{"compound": "ZrSnSe4", "system": "sheet", "method": "DFT (r2SCAN)", "E_vac − E_F [eV]": 5.98}
{"compound": "Hf4Se3S3Te2", "system": "two-dimensional (2D) nanosheet, at the lattice parameters of Pt4Se3S3Te2", "method": "PBE+D3(BJ)", "remark": "doubtful", "E_vac − E_F [eV]": 5.04}
{"compound": "MoSnS2Te2", "system": "two-dimensional (2D) nanosheet, at the lattice parameters of MoReS2Te2", "method": "DFT (PBEsol)", "remark": "doubtful", "E_vac − E_F [eV]": 4.48}
{"compound": "Nb3Se4", "system": "two-dimensional (2D) nanosheet, at the lattice parameters of Bi3Se4", "method": "WC", "E_vac − E_F [eV]": 4.45}
{"compound": "GeIn2Te4", "system": "two-dimensional (2D) nanosheet, at the lattice parameters of GeBi2Te4", "method": "DFT (PBE)", "E_vac − E_F [eV]": 5.23}
{"compound": "HfTaSn2S8", "system": "two-dimensional (2D) nanosheet", "method": "DFT (LDA)", "E_vac − E_F [eV]": 5.99}
{"compound": "CeLaTe6", "system": "two-dimensional (2D) nanosheet, biaxial strain ε_∥ = -1%", "method": "DFT (r2SCAN)", "remark": "doubtful", "E_vac − E_F [eV]": 4.88}
{"compound": "WPt2S6", "system": "two-dimensional (2D) nanosheet", "method": "DFT (PBE)", "E_vac − E_F [eV]": 4.96}
{"compound": "TiSeTe", "system": "sheet, +2% uniaxial strain along a shortest lattice vector", "method": "DFT (LDA)", "remark": "doubtful", "E_vac − E_F [eV]": 5.20}
{"compound": "VHfS2Se2", "system": "sheet, +2% uniaxial strain along a shortest lattice vector", "method": "PW91", "remark": "doubtful", "E_vac − E_F [eV]": 5.47}
{"compound": "GeSb2Se4", "system": "two-dimensional (2D) nanosheet, biaxial strain ε_∥ = +1.5%", "method": "DFT (LDA)", "remark": "doubtful", "E_vac − E_F [eV]": 4.96}
{"compound": "ZrTiBi2Br2", "system": "two-dimensional (2D) nanosheet", "method": "revPBE", "E_vac − E_F [eV]": 4.29}
{"compound": "CuSnO2", "system": "two-dimensional (2D) nanosheet", "method": "DFT (PBEsol)", "remark": "doubtful", "E_vac − E_F [eV]": 5.25}
{"compound": "FeS", "system": "two-dimensional (2D) nanosheet, uniaxial ΔL/L_0 = +1.5% along the in-plane direction orthogonal to a shortest lattice vector", "method": "optB88-vdW", "E_vac − E_F [eV]": 4.92}
{"compound": "TiBr3", "system": "two-dimensional (2D) nanosheet, biaxial strain ε_∥ = -0.75%", "method": "DFT (LDA)", "E_vac − E_F [eV]": 4.99}
{"compound": "PbGeS2Se2", "system": "sheet", "method": "PBE+D3(BJ)", "remark": "doubtful", "E_vac − E_F [eV]": 5.61}
{"compound": "ZrSe2", "system": "two-dimensional (2D) nanosheet, at the lattice parameters of ZrS2", "method": "DFT (LDA)", "E_vac − E_F [eV]": 5.49}
{"compound": "LaYTe6", "system": "sheet", "method": "DFT (PBEsol)", "E_vac − E_F [eV]": 4.91}
{"compound": "GeSSe", "system": "two-dimensional (2D) nanosheet", "method": "WC", "remark": "doubtful", "E_vac − E_F [eV]": 5.69}
{"compound": "ZrMoSe2Te2", "system": "two-dimensional (2D) nanosheet, at the lattice parameters of ZrVSe2Te2", "method": "DFT (LDA)", "remark": "doubtful", "E_vac − E_F [eV]": 4.85}
{"compound": "FeCuO4", "system": "two-dimensional (2D) nanosheet", "method": "DFT (LDA)", "E_vac − E_F [eV]": 8.15}
{"compound": "Ta3Se2S4", "system": "two-dimensional (2D) nanosheet", "method": "DFT (r2SCAN)", "E_vac − E_F [eV]": 5.83}
{"compound": "NbSeS", "system": "two-dimensional (2D) nanosheet", "method": "DFT (PBE)", "remark": "doubtful", "E_vac − E_F [eV]": 5.71}
{"compound": "HfTi2Se5Te", "system": "two-dimensional (2D) nanosheet, at the lattice parameters of HfZr2Se5Te", "method": "DFT (PBE)", "E_vac − E_F [eV]": 5.23}
{"compound": "WReS4", "system": "sheet, -1% uniaxial strain along a shortest lattice vector", "method": "DFT (LDA)", "E_vac − E_F [eV]": 4.60}
{"compound": "TiSnS4", "system": "two-dimensional (2D) nanosheet, biaxial strain ε_∥ = -1.2%", "method": "DFT (PBE)", "E_vac − E_F [eV]": 6.29}
{"compound": "NbMoS4", "system": "two-dimensional (2D) nanosheet", "method": "PW91", "E_vac − E_F [eV]": 6.07}
{"compound": "NbW3S8", "system": "two-dimensional (2D) nanosheet, uniaxial strain of +2.4% parallel to the shortest primitive vector, no Poisson relaxation", "method": "DFT (r2SCAN)", "E_vac − E_F [eV]": 5.92}
{"compound": "HfTiSe10", "system": "two-dimensional (2D) nanosheet", "method": "DFT (PBE)", "E_vac − E_F [eV]": 4.70}
{"compound": "In2Te3", "system": "two-dimensional (2D) nanosheet", "method": "revPBE", "E_vac − E_F [eV]": 5.01}
{"compound": "SbVN2Cl2", "system": "two-dimensional (2D) nanosheet, biaxial strain ε_∥ = -0.8%", "method": "DFT (LDA)", "E_vac − E_F [eV]": 5.90}
{"compound": "HfSnSeS3", "system": "two-dimensional (2D) nanosheet, uniaxial strain ε_xx = +1%, x ∥ shortest lattice vector", "method": "DFT (PBEsol)", "E_vac − E_F [eV]": 6.22}